Within GGA-PBEsol, Ru5Ni3 (Im-3m) is found to have a cell volume per atom of 12.5 Å^3/atom.
Within LAK, InGaPSb (P3m1) (remark: doubtful: it includes the strain energy of another functional's geometry) is found to have a formation energy per atom of -0.29 eV per atom.